Relaxed structures from a DFT study of the reaction Ti(NMe2)4 → Ti(NMe2)3* + NMe2* (dissociative adsorption) on bare GaAs(110)

They can include metastable forms and reference structures, such as a clean host or a free molecule. Learned potentials proposed many of the starting structures, and made any amorphous part.

A slab (As30C8Ga30H24N4Ti), relaxed in r2SCAN+rVV10 with the first 24 atoms held:
97
Lattice="11.9803 0 0 0 11.2952 0 0 0 27.5" pbc="T T F"
As 1.997 1.584 6
As 5.99 1.583 6
As 9.984 1.584 6
As 1.997 7.231 6
As 5.99 7.231 6
As 9.984 7.231 6
Ga 0 0.397 6.671
Ga 3.993 0.396 6.671
Ga 7.987 0.396 6.671
Ga 0 6.044 6.671
Ga 3.993 6.044 6.671
Ga 7.987 6.044 6.671
Ga 1.996 2.787 8.159
Ga 5.99 2.787 8.159
Ga 9.984 2.787 8.159
As 0 4.211 8.239
As 3.993 4.21 8.239
As 7.987 4.21 8.239
Ga 1.997 8.434 8.158
Ga 5.99 8.434 8.159
Ga 9.984 8.434 8.158
As 0 9.858 8.238
As 3.993 9.858 8.238
As 7.987 9.858 8.238
Ga 0.007 0.047 10.2
Ga 3.993 0.038 10.202
Ga 7.99 0.041 10.203
As 2.006 1.477 10.247
As 9.984 1.47 10.241
Ga 11.976 5.606 10.249
As 1.997 7.017 10.192
As 5.987 7.024 10.201
As 9.977 7.028 10.2
As 5.99 1.472 10.254
Ga 3.994 5.583 10.307
Ga 7.982 5.593 10.284
As 0.003 9.835 12.109
As 3.968 9.801 12.105
As 8.007 9.834 12.126
Ga 1.98 8.398 12.197
Ga 9.998 8.426 12.201
Ga 5.999 8.461 12.168
Ga 9.95 2.81 12.337
As 0 4.21 12.29
Ga 2.027 2.806 12.357
Ga 5.977 2.8 12.368
As 4.003 4.274 12.415
As 7.973 4.269 12.363
Ga 3.92 0.252 13.712
Ga 7.99 0.294 13.74
Ga 11.956 0.294 13.722
Ga 0.02 6.11 13.792
Ga 8.058 6.02 14.138
Ga 4.01 6.023 14.216
As 6.02 7.385 14.32
As 5.932 1.349 14.409
As 1.958 1.444 14.441
As 9.982 1.474 14.441
As 1.969 7.369 14.397
As 10.054 7.383 14.392
H 8.043 3.274 15.117
H 6.411 3.781 15.488
H 4.276 3.288 15.678
H 2.652 3.975 15.753
C 7.444 3.808 15.86
N 7.892 5.189 16.024
C 3.64 3.985 16.227
N 4.19 5.348 16.201
H 9.918 4.691 16.368
H 8.16 8.007 16.507
H 7.08 9.388 16.633
H 7.498 3.249 16.796
Ti 6.139 5.977 16.786
C 9.097 5.227 16.858
H 2.299 6.067 16.851
H 9.418 6.254 17.028
H 3.606 7.23 16.996
C 3.361 6.171 17.097
H 3.511 3.62 17.25
C 7.471 8.518 17.181
N 6.387 7.656 17.609
H 5.501 3.136 17.708
H 8.893 4.748 17.822
H 8.044 8.875 18.048
H 4.924 9.122 17.997
H 3.507 5.852 18.137
N 6.188 4.999 18.455
C 5.49 8.335 18.516
C 5.79 3.613 18.641
H 4.785 7.638 18.966
H 6.614 3.028 19.073
H 4.944 3.538 19.34
H 6.055 8.816 19.325
H 7.047 6.525 19.621
C 6.677 5.509 19.724
H 7.494 4.879 20.103
H 5.886 5.492 20.49

A slab (As30C8Ga30H24N4Ti), relaxed in r2SCAN+rVV10 with the first 24 atoms held:
97
Lattice="11.9803 0 0 0 11.2952 0 0 0 27.5" pbc="T T F"
As 1.997 1.584 6
As 5.99 1.583 6
As 9.984 1.584 6
As 1.997 7.231 6
As 5.99 7.231 6
As 9.984 7.231 6
Ga 0 0.397 6.671
Ga 3.993 0.396 6.671
Ga 7.987 0.396 6.671
Ga 0 6.044 6.671
Ga 3.993 6.044 6.671
Ga 7.987 6.044 6.671
Ga 1.996 2.787 8.159
Ga 5.99 2.787 8.159
Ga 9.984 2.787 8.159
As 0 4.211 8.239
As 3.993 4.21 8.239
As 7.987 4.21 8.239
Ga 1.997 8.434 8.158
Ga 5.99 8.434 8.159
Ga 9.984 8.434 8.158
As 0 9.858 8.238
As 3.993 9.858 8.238
As 7.987 9.858 8.238
Ga 0.009 0.042 10.202
Ga 3.992 0.034 10.206
Ga 7.992 0.045 10.199
As 2.004 1.474 10.246
As 9.987 1.468 10.239
Ga 11.975 5.608 10.249
As 1.997 7.019 10.195
As 5.986 7.026 10.199
As 9.979 7.034 10.204
As 5.989 1.469 10.252
Ga 3.993 5.583 10.307
Ga 7.983 5.599 10.28
As 0.009 9.84 12.121
As 3.968 9.798 12.114
As 8.01 9.841 12.122
Ga 1.981 8.392 12.207
Ga 10.001 8.434 12.208
Ga 6.007 8.465 12.165
Ga 9.953 2.81 12.331
As 11.977 4.218 12.293
Ga 2.02 2.809 12.351
Ga 5.974 2.797 12.363
As 3.997 4.264 12.408
As 7.976 4.264 12.351
Ga 3.911 0.259 13.711
Ga 7.989 0.298 13.737
Ga 11.963 0.307 13.731
Ga 0.011 6.119 13.803
Ga 8.075 6.005 14.133
Ga 4.011 6 14.213
As 6.028 7.34 14.287
As 5.927 1.346 14.406
As 1.963 1.468 14.449
As 9.98 1.48 14.441
As 1.974 7.355 14.405
As 10.043 7.396 14.403
H 7.938 3.264 14.996
H 6.365 3.819 15.511
H 4.364 3.319 15.787
C 7.42 3.777 15.809
H 2.745 3.974 16.022
N 7.957 5.121 16.016
H 9.915 4.354 16.184
N 4.288 5.406 16.194
C 3.783 4.037 16.369
H 6.634 9.644 16.557
H 7.517 3.155 16.701
C 9.235 5.021 16.727
Ti 6.259 6.006 16.787
H 9.708 5.997 16.81
H 5.047 8.916 16.765
H 2.444 6.193 16.905
H 3.782 7.324 16.965
C 3.517 6.274 17.104
C 6.027 9.017 17.227
H 8.67 8.374 17.341
H 3.798 3.736 17.421
N 6.658 7.733 17.428
H 9.073 4.604 17.728
H 5.897 3.132 17.851
C 7.972 7.882 18.032
H 3.702 5.987 18.145
H 5.917 9.545 18.185
H 8.387 6.913 18.312
N 6.192 5.129 18.511
C 6.05 3.703 18.762
H 7.908 8.489 18.945
H 6.939 3.303 19.272
H 5.191 3.512 19.421
H 6.245 6.892 19.662
C 6.196 5.815 19.793
H 7.044 5.491 20.414
H 5.283 5.579 20.358

A slab (As30C8Ga30H24N4Ti), relaxed in r2SCAN+rVV10 with the first 24 atoms held:
97
Lattice="11.9803 0 0 0 11.2952 0 0 0 27.5" pbc="T T F"
As 1.997 1.584 6
As 5.99 1.583 6
As 9.984 1.584 6
As 1.997 7.231 6
As 5.99 7.231 6
As 9.984 7.231 6
Ga 0 0.397 6.671
Ga 3.993 0.396 6.671
Ga 7.987 0.396 6.671
Ga 0 6.044 6.671
Ga 3.993 6.044 6.671
Ga 7.987 6.044 6.671
Ga 1.996 2.787 8.159
Ga 5.99 2.787 8.159
Ga 9.984 2.787 8.159
As 0 4.211 8.239
As 3.993 4.21 8.239
As 7.987 4.21 8.239
Ga 1.997 8.434 8.158
Ga 5.99 8.434 8.159
Ga 9.984 8.434 8.158
As 0 9.858 8.238
As 3.993 9.858 8.238
As 7.987 9.858 8.238
Ga 0.006 0.023 10.215
Ga 3.991 0.02 10.213
Ga 7.995 0.033 10.209
As 2.005 1.461 10.249
As 5.986 1.456 10.244
As 9.992 1.456 10.232
Ga 0.004 5.624 10.244
Ga 7.977 5.622 10.24
As 2.002 7.048 10.214
As 5.98 7.045 10.202
As 9.978 7.046 10.216
Ga 3.989 5.595 10.301
Ga 2.002 8.42 12.249
Ga 6.005 8.445 12.208
Ga 9.976 8.428 12.248
As 3.994 9.832 12.159
As 11.972 9.823 12.152
As 7.995 9.861 12.158
Ga 5.942 2.802 12.335
Ga 9.981 2.798 12.316
As 0.016 4.201 12.262
As 7.971 4.205 12.259
Ga 2.039 2.796 12.352
As 3.997 4.293 12.404
Ga 11.916 0.314 13.733
Ga 3.969 0.315 13.761
Ga 7.977 0.352 13.758
Ga 0.018 6.068 13.793
Ga 8.001 6.092 13.765
Ga 4.062 6.029 14.243
As 1.937 1.433 14.437
As 1.981 7.305 14.409
As 9.999 7.26 14.432
As 6.078 7.384 14.373
As 5.969 1.491 14.451
As 9.964 1.539 14.454
H 3.675 3.311 15.356
H 5.891 4.164 15.732
H 2.242 4.295 15.696
H 4.31 9.803 15.846
C 3.237 4.028 16.056
N 4.09 5.222 16.152
H 2.657 9.451 16.36
C 5.457 4.795 16.517
H 6.1 5.664 16.659
C 3.679 9.554 16.718
H 11.777 7.418 16.813
H 6.166 8.791 16.883
H 3.134 3.5 17.011
H 1.101 8.527 17.232
N 4.16 8.335 17.331
H 5.444 4.21 17.442
H 0.018 5.024 17.45
H 3.734 10.4 17.416
Ti 3.368 6.627 17.565
C 0.575 7.63 17.558
N 1.482 6.51 17.708
C 5.552 8.482 17.737
H 5.958 7.542 18.116
C 0.786 5.332 18.175
H 1.465 4.49 18.307
H 0.08 7.851 18.514
H 5.649 9.239 18.529
H 3.493 3.934 18.885
H 0.282 5.516 19.134
N 4.035 5.944 19.224
C 3.856 4.584 19.681
H 4.809 4.161 20.03
H 4.572 7.822 20.013
C 4.555 6.771 20.296
H 3.144 4.526 20.517
H 5.575 6.471 20.577
H 3.927 6.676 21.192

A slab (As30C8Ga30H24N4Ti), relaxed in r2SCAN+rVV10 with the first 24 atoms held:
97
Lattice="11.9803 0 0 0 11.2952 0 0 0 27.5" pbc="T T F"
As 1.997 1.584 6
As 5.99 1.583 6.001
As 9.984 1.584 6
As 1.997 7.231 6
As 5.99 7.231 6
As 9.984 7.231 6
Ga 0 0.397 6.671
Ga 3.993 0.396 6.671
Ga 7.987 0.396 6.671
Ga 0 6.044 6.671
Ga 3.993 6.044 6.671
Ga 7.987 6.044 6.671
Ga 1.996 2.787 8.159
Ga 5.99 2.787 8.159
Ga 9.984 2.787 8.159
As 0 4.211 8.239
As 3.993 4.21 8.238
As 7.987 4.21 8.238
Ga 1.997 8.434 8.158
Ga 5.99 8.434 8.159
Ga 9.984 8.434 8.158
As 0 9.858 8.238
As 3.994 9.858 8.238
As 7.987 9.858 8.238
Ga 3.995 0.017 10.216
Ga 7.981 0.024 10.215
Ga 11.974 0.03 10.209
As 2.001 1.454 10.243
As 5.98 1.46 10.249
As 9.978 1.452 10.229
Ga 0.009 5.625 10.24
Ga 7.984 5.625 10.24
As 2.007 7.048 10.207
As 5.985 7.047 10.211
As 9.989 7.05 10.219
Ga 3.996 5.596 10.3
Ga 1.979 8.443 12.22
Ga 5.992 8.421 12.243
As 3.993 9.828 12.164
As 7.996 9.829 12.156
As 11.972 9.862 12.161
Ga 2.041 2.803 12.332
Ga 9.989 2.791 12.311
As 0.013 4.206 12.257
As 7.975 4.192 12.25
Ga 9.99 8.429 12.257
Ga 5.946 2.799 12.35
As 3.987 4.292 12.401
Ga 8.044 0.321 13.739
Ga 4.016 0.322 13.754
Ga 0.008 0.353 13.76
Ga 7.982 6.058 13.773
Ga 11.963 6.091 13.767
Ga 3.929 6.023 14.235
As 6.041 1.444 14.439
As 2.018 1.494 14.448
As 6.024 7.289 14.391
As 9.964 7.257 14.441
As 1.903 7.379 14.385
As 10.001 1.541 14.454
H 4.406 3.291 15.586
H 2.147 4.141 15.687
H 5.785 4.372 15.788
H 3.179 9.631 15.822
H 4.863 9.126 16.034
N 3.896 5.268 16.141
C 4.803 4.112 16.189
C 2.542 4.788 16.479
H 1.859 5.629 16.608
C 3.952 9.397 16.572
H 7.906 5.988 16.825
H 7.616 8.476 16.824
H 4.919 3.734 17.215
H 4.146 10.309 17.156
H 1.456 8.806 17.325
H 2.569 4.194 17.397
N 3.497 8.319 17.434
Ti 4.502 6.721 17.588
C 7.293 5.972 17.739
C 7.024 8.352 17.742
H 6.787 5.006 17.792
N 6.35 7.071 17.753
H 6.309 9.17 17.806
C 2.249 8.679 18.075
H 7.979 6.037 18.595
H 7.707 8.428 18.599
H 2.353 9.629 18.616
H 1.934 7.921 18.789
H 1.958 5.842 18.891
N 4.045 5.86 19.227
C 2.688 5.579 19.655
H 2.558 4.512 19.882
H 6.002 5.714 19.986
C 4.98 5.471 20.267
H 4.918 4.392 20.47
H 2.442 6.142 20.567
H 4.754 5.992 21.207

A slab (As30C8Ga30H24N4Ti), relaxed in r2SCAN+rVV10 with the first 24 atoms held:
97
Lattice="11.9803 0 0 0 11.2952 0 0 0 27.5" pbc="T T F"
As 1.997 1.584 6
As 5.99 1.583 6
As 9.984 1.584 6
As 1.997 7.231 6
As 5.99 7.231 6
As 9.984 7.231 6
Ga 0 0.397 6.671
Ga 3.993 0.396 6.671
Ga 7.987 0.396 6.671
Ga 0 6.044 6.671
Ga 3.993 6.044 6.671
Ga 7.987 6.044 6.671
Ga 1.996 2.787 8.159
Ga 5.99 2.787 8.159
Ga 9.984 2.787 8.159
As 0 4.211 8.239
As 3.993 4.21 8.239
As 7.987 4.21 8.239
Ga 1.997 8.434 8.158
Ga 5.99 8.434 8.159
Ga 9.984 8.434 8.158
As 0 9.858 8.238
As 3.993 9.858 8.238
As 7.987 9.858 8.238
As 2.006 1.426 10.223
As 5.985 1.447 10.245
As 9.974 1.418 10.214
Ga 0.001 5.648 10.214
Ga 7.98 5.637 10.236
As 2.009 7.06 10.209
As 5.99 7.072 10.226
As 9.979 7.069 10.218
Ga 4.001 11.291 10.229
Ga 7.976 11.293 10.235
Ga 0 0.005 10.253
Ga 4.008 5.619 10.273
As 0.017 4.117 12.14
As 7.994 4.197 12.228
Ga 1.964 8.494 12.195
Ga 9.995 8.461 12.245
As 4.005 9.851 12.228
As 7.982 9.863 12.234
Ga 9.983 2.737 12.29
Ga 2.062 2.759 12.299
Ga 5.945 2.834 12.309
As 3.975 4.294 12.318
Ga 5.994 8.41 12.296
As 11.965 9.9 12.263
Ga 11.894 5.947 13.632
Ga 4.021 0.434 13.753
Ga 8.007 0.422 13.79
Ga 7.955 6.035 13.782
Ga 0.022 0.127 14.19
As 1.946 7.091 14.233
Ga 4.139 5.74 14.348
As 2.01 1.56 14.422
As 10.013 1.59 14.443
As 10.005 7.177 14.374
As 6.008 1.594 14.46
As 6.038 7.284 14.464
H 2.79 10.041 15.409
H 9.976 9.608 15.589
H 1.99 4.465 15.887
N 4.054 4.794 15.949
H 4.224 9.096 15.855
N 11.933 10.32 16.04
Ti 0.867 8.413 16.164
H 6.109 4.966 16.329
C 3.346 9.619 16.258
H 11.93 5.43 16.38
C 10.499 10.138 16.383
H 10.024 11.113 16.532
C 2.825 4.422 16.589
C 5.19 4.641 16.82
H 1.566 0.133 16.886
H 3.687 10.461 16.875
H 11.974 0.93 16.98
H 2.863 3.388 16.965
N 2.497 8.718 17.012
C 0.505 11.258 17.046
H 5.33 3.588 17.109
C 11.634 5.873 17.329
H 10.384 9.568 17.311
H 2.585 5.077 17.448
H 10.544 5.781 17.421
N 0.061 7.26 17.406
H 4.03 7.454 17.671
H 5.084 5.225 17.754
H 0.122 5.287 18.132
C 3.2 8.046 18.079
H 0.355 10.87 18.06
H 2.528 7.375 18.611
C 11.741 7.837 18.703
H 3.621 8.771 18.788
H 0.133 8.862 18.774
H 10.66 7.85 18.895
H 0.238 7.258 19.504

A slab (As30C8Ga30H24N4Ti), relaxed in r2SCAN+rVV10 with the first 24 atoms held:
97
Lattice="11.9803 0 0 0 11.2952 0 0 0 27.5" pbc="T T F"
As 1.997 1.584 6
As 5.99 1.583 6
As 9.984 1.584 6
As 1.997 7.231 6
As 5.99 7.231 6
As 9.984 7.231 6
Ga 0 0.397 6.671
Ga 3.993 0.396 6.671
Ga 7.987 0.396 6.671
Ga 0 6.044 6.671
Ga 3.993 6.044 6.671
Ga 7.987 6.044 6.671
Ga 1.996 2.787 8.159
Ga 5.99 2.787 8.159
Ga 9.984 2.787 8.159
As 0 4.211 8.239
As 3.993 4.21 8.239
As 7.987 4.21 8.239
Ga 1.997 8.434 8.158
Ga 5.99 8.434 8.159
Ga 9.984 8.434 8.158
As 0 9.858 8.238
As 3.993 9.858 8.238
As 7.987 9.858 8.238
Ga 0.012 0.007 10.219
Ga 3.99 0.002 10.227
Ga 7.994 0.013 10.219
As 2.007 1.448 10.238
As 5.988 1.437 10.237
As 9.99 1.438 10.224
Ga 0.003 5.646 10.231
Ga 7.971 5.637 10.232
As 2.004 7.068 10.245
As 5.977 7.062 10.205
As 9.974 7.06 10.221
Ga 3.992 5.61 10.284
As 0.011 4.182 12.209
As 7.961 4.214 12.235
Ga 6 8.421 12.246
As 4.002 9.841 12.211
As 11.969 9.832 12.186
As 7.984 9.861 12.19
Ga 2.058 2.815 12.31
Ga 5.937 2.805 12.303
Ga 9.96 2.807 12.282
As 4.007 4.296 12.347
Ga 2.004 8.443 12.303
Ga 9.972 8.429 12.269
Ga 11.923 0.404 13.684
Ga 3.975 0.371 13.774
Ga 7.958 0.388 13.761
Ga 11.948 5.991 13.778
Ga 7.994 6.073 13.774
As 1.945 1.518 14.41
As 9.954 1.586 14.427
Ga 4.22 5.789 14.362
As 2.041 7.075 14.372
As 10.003 7.223 14.441
As 6.086 7.358 14.409
As 5.966 1.558 14.457
H 11.025 9.947 15.562
H 0.815 10.127 15.659
H 2.368 4.146 15.878
N 4.262 5.018 16.075
H 3.663 2.982 16.183
C 11.877 10.02 16.256
C 3.307 3.999 16.417
H 5.983 3.873 16.603
H 6.207 5.637 16.575
C 5.496 4.841 16.807
H 4.999 8.897 16.761
H 11.759 10.939 16.848
Ti 1.607 7.943 16.857
H 11.797 5.918 16.952
H 3.745 11.058 17.048
H 4.172 7.386 17.141
N 11.958 8.842 17.087
H 9.894 8.513 17.286
C 4.264 8.442 17.435
N 2.981 9.119 17.353
H 3.086 4.013 17.495
H 0.753 4.572 17.622
H 2.074 10.987 17.635
C 3.053 10.515 17.708
C 0.406 5.594 17.819
H 5.298 4.882 17.89
C 10.787 8.656 17.909
N 1.515 6.499 18.057
H 4.665 8.478 18.458
H 10.618 9.536 18.544
H 10.908 7.786 18.552
H 11.705 5.562 18.68
H 3.422 10.639 18.735
H 2.678 5.165 19.203
C 2.265 6.181 19.247
H 3.09 6.88 19.377
H 1.624 6.236 20.138

A slab (As30C8Ga30H24N4Ti), relaxed in r2SCAN+rVV10 with the first 24 atoms held:
97
Lattice="11.9803 0 0 0 11.2952 0 0 0 27.5" pbc="T T F"
As 1.997 1.584 6
As 5.99 1.583 6
As 9.984 1.584 6
As 1.997 7.231 6
As 5.99 7.231 6
As 9.984 7.231 6
Ga 0 0.397 6.671
Ga 3.993 0.396 6.671
Ga 7.987 0.396 6.671
Ga 0 6.044 6.671
Ga 3.993 6.044 6.671
Ga 7.987 6.044 6.671
Ga 1.996 2.787 8.159
Ga 5.99 2.787 8.159
Ga 9.984 2.787 8.159
As 0 4.211 8.239
As 3.993 4.21 8.239
As 7.987 4.21 8.239
Ga 1.997 8.434 8.158
Ga 5.99 8.434 8.159
Ga 9.984 8.434 8.158
As 0 9.858 8.238
As 3.993 9.858 8.238
As 7.987 9.858 8.238
Ga 0.014 0.003 10.228
Ga 3.99 0.003 10.226
Ga 7.993 0.015 10.216
As 2.007 1.448 10.238
As 5.988 1.439 10.236
As 9.991 1.437 10.225
Ga 0.003 5.643 10.232
Ga 7.971 5.638 10.232
As 2.003 7.066 10.243
As 5.977 7.062 10.205
As 9.975 7.058 10.216
Ga 3.992 5.61 10.284
As 0.011 4.181 12.211
As 7.962 4.22 12.239
Ga 5.997 8.424 12.244
As 3.999 9.841 12.209
As 11.974 9.825 12.2
As 7.985 9.858 12.182
Ga 2.06 2.815 12.307
Ga 5.938 2.808 12.302
Ga 9.958 2.806 12.282
As 4.007 4.299 12.348
Ga 2.009 8.432 12.305
Ga 9.972 8.429 12.258
Ga 11.927 0.386 13.713
Ga 3.975 0.371 13.771
Ga 7.96 0.382 13.752
Ga 11.96 5.992 13.779
Ga 7.993 6.086 13.774
As 1.95 1.519 14.409
As 5.971 1.55 14.444
As 9.95 1.583 14.422
Ga 4.251 5.765 14.385
As 2.061 7.069 14.379
As 10.011 7.231 14.426
As 6.084 7.372 14.414
H 2.527 3.984 15.887
H 11.308 9.386 15.924
H 11.947 11.053 15.967
N 4.394 4.917 16.053
H 3.841 2.877 16.267
H 6.152 3.777 16.447
C 3.46 3.896 16.446
H 6.36 5.544 16.459
H 3.834 8.825 16.636
C 11.767 10.146 16.569
C 5.67 4.734 16.708
H 11.349 4.98 16.658
Ti 1.392 7.863 16.84
H 1.114 5.196 16.895
H 4.839 7.483 17.175
N 1.021 9.682 17.155
C 0.131 5.417 17.322
H 11.028 10.435 17.33
H 1.89 0.291 17.386
H 3.224 3.96 17.522
H 9.816 6.809 17.489
N 11.921 6.846 17.477
C 4.051 8.173 17.493
H 5.545 4.738 17.802
N 2.864 7.448 17.904
C 1.654 10.69 17.976
C 10.658 7.18 18.09
H 10.554 8.26 18.191
H 0.068 4.896 18.287
H 4.435 8.807 18.305
H 2.575 10.306 18.412
H 3.875 5.831 18.773
H 0.989 10.998 18.794
C 3.09 6.557 19.013
H 10.582 6.73 19.089
H 2.176 6.018 19.26
H 3.412 7.116 19.903

A slab (As30C8Ga30H24N4Ti), relaxed in r2SCAN+rVV10 with the first 24 atoms held:
97
Lattice="11.9803 0 0 0 11.2952 0 0 0 27.5" pbc="T T F"
As 1.997 1.584 6
As 5.99 1.583 6.001
As 9.984 1.584 6
As 1.997 7.231 6
As 5.99 7.231 6
As 9.984 7.231 6
Ga 0 0.397 6.671
Ga 3.993 0.396 6.671
Ga 7.987 0.396 6.671
Ga 0 6.044 6.671
Ga 3.993 6.044 6.671
Ga 7.987 6.044 6.671
Ga 1.996 2.787 8.159
Ga 5.99 2.787 8.159
Ga 9.984 2.787 8.159
As 0 4.211 8.239
As 3.993 4.21 8.238
As 7.987 4.21 8.238
Ga 1.997 8.434 8.158
Ga 5.99 8.434 8.159
Ga 9.984 8.434 8.158
As 0 9.858 8.238
As 3.994 9.858 8.238
As 7.987 9.858 8.238
Ga 7.976 0.001 10.231
As 2.009 1.428 10.224
As 5.985 1.449 10.245
As 9.975 1.419 10.213
Ga 0.001 5.647 10.214
Ga 7.979 5.636 10.236
As 2.01 7.056 10.207
As 5.988 7.068 10.223
As 9.978 7.067 10.215
Ga 4 11.292 10.228
Ga 0.002 0.007 10.251
Ga 4.006 5.611 10.284
As 0.019 4.111 12.137
As 7.994 4.198 12.232
Ga 1.96 8.491 12.191
Ga 9.995 8.463 12.238
As 4.002 9.847 12.223
As 7.983 9.867 12.227
Ga 9.982 2.737 12.289
Ga 2.067 2.758 12.303
Ga 5.944 2.834 12.31
As 3.979 4.299 12.346
Ga 5.996 8.416 12.283
As 11.964 9.901 12.26
Ga 11.899 5.942 13.623
Ga 4.014 0.42 13.755
Ga 8.007 0.421 13.788
Ga 7.957 6.044 13.779
Ga 0.013 0.12 14.193
As 1.942 7.092 14.23
As 2.004 1.55 14.423
As 10.011 1.591 14.443
Ga 4.144 5.778 14.381
As 10.014 7.181 14.366
As 6.002 1.584 14.455
As 6.051 7.311 14.456
H 2.81 10.021 15.457
H 9.959 9.611 15.595
H 4.206 9.02 15.9
H 2.013 4.616 16.02
N 11.921 10.312 16.04
N 4.059 5.046 16.095
Ti 0.827 8.393 16.16
C 3.339 9.559 16.303
H 6.119 5.227 16.448
H 11.891 5.404 16.357
C 10.486 10.143 16.385
H 10.017 11.122 16.526
C 2.888 4.417 16.643
H 2.987 3.323 16.713
H 5.457 3.631 16.84
C 5.243 4.711 16.848
H 1.565 0.11 16.884
H 3.698 10.373 16.948
H 11.979 0.92 16.986
N 2.453 8.667 17.026
C 0.503 11.243 17.048
C 11.599 5.842 17.31
H 10.366 9.581 17.317
H 10.51 5.738 17.409
N 0.01 7.233 17.389
H 3.899 7.287 17.644
H 2.677 4.795 17.659
H 5.132 5.015 17.903
H 0.098 5.259 18.107
C 3.13 7.94 18.077
H 0.354 10.852 18.061
H 2.421 7.318 18.62
C 11.673 7.807 18.682
H 3.614 8.631 18.779
H 0.061 8.834 18.758
H 10.59 7.817 18.861
H 0.163 7.23 19.489

A slab (As30C8Ga30H24N4Ti), relaxed in r2SCAN+rVV10 with the first 24 atoms held:
97
Lattice="11.9803 0 0 0 11.2952 0 0 0 27.5" pbc="T T F"
As 1.997 1.584 6
As 5.99 1.583 6
As 9.984 1.584 6
As 1.997 7.231 6
As 5.99 7.231 6
As 9.984 7.231 6
Ga 0 0.397 6.671
Ga 3.993 0.396 6.671
Ga 7.987 0.396 6.671
Ga 0 6.044 6.671
Ga 3.993 6.044 6.671
Ga 7.987 6.044 6.671
Ga 1.996 2.787 8.159
Ga 5.99 2.787 8.159
Ga 9.984 2.787 8.159
As 0 4.211 8.239
As 3.993 4.21 8.239
As 7.987 4.21 8.239
Ga 1.997 8.434 8.158
Ga 5.99 8.434 8.159
Ga 9.984 8.434 8.158
As 0 9.858 8.238
As 3.993 9.858 8.238
As 7.987 9.858 8.238
Ga 0 0.037 10.202
Ga 3.996 0.042 10.202
Ga 7.995 0.048 10.2
As 5.99 1.471 10.241
As 9.993 1.478 10.247
Ga 7.982 5.606 10.248
As 1.994 7.024 10.201
As 5.984 7.028 10.2
As 9.984 7.017 10.192
As 1.997 1.473 10.254
Ga 0.001 5.583 10.308
Ga 3.989 5.594 10.284
As 4.014 9.834 12.124
As 7.99 9.835 12.109
As 11.955 9.8 12.105
Ga 6.005 8.426 12.202
Ga 9.967 8.397 12.198
Ga 2.006 8.459 12.17
Ga 5.957 2.812 12.336
As 7.988 4.211 12.289
Ga 1.984 2.8 12.368
Ga 10.015 2.808 12.357
As 0.01 4.275 12.416
As 3.98 4.271 12.363
Ga 3.997 0.295 13.737
Ga 7.963 0.294 13.721
Ga 11.907 0.251 13.712
Ga 8.007 6.111 13.793
Ga 4.064 6.021 14.14
Ga 0.019 6.024 14.218
As 2.028 7.39 14.326
As 1.938 1.347 14.408
As 9.946 1.444 14.44
As 5.988 1.475 14.439
As 6.061 7.384 14.393
As 9.957 7.369 14.398
H 4.045 3.272 15.106
H 2.416 3.778 15.487
H 0.275 3.284 15.681
H 10.634 3.977 15.758
C 3.451 3.803 15.854
N 3.902 5.182 16.023
C 11.623 3.985 16.23
N 0.198 5.345 16.201
H 5.927 4.674 16.36
H 4.181 7.971 16.533
H 3.119 9.364 16.661
H 3.509 3.239 16.787
Ti 2.148 5.962 16.79
C 5.11 5.214 16.853
H 10.29 6.072 16.854
H 5.436 6.239 17.023
H 11.601 7.231 16.992
C 11.353 6.174 17.097
C 3.495 8.486 17.207
H 11.495 3.621 17.254
N 2.397 7.635 17.623
H 1.509 3.114 17.701
H 4.907 4.735 17.817
H 0.94 9.111 18.002
H 11.5 5.857 18.137
H 4.067 8.83 18.079
N 2.197 4.975 18.453
C 1.5 8.321 18.524
C 1.8 3.588 18.634
H 0.79 7.629 18.973
H 2.625 3.002 19.062
H 0.955 3.51 19.335
H 2.065 8.8 19.335
H 3.054 6.497 19.626
C 2.685 5.48 19.725
H 3.504 4.85 20.101
H 1.896 5.458 20.491
